DFT results

r2SCAN+rVV10//rev-vdW-DF2 gives the reaction CH3N* → CH3* + N* on Si-terminated hexagonal MoSi2(10-11) (remark: the same calculation in rev-vdW-DF2 missed its lab check) a transition-state energy relative to the adsorbed reactant of 2.32 eV.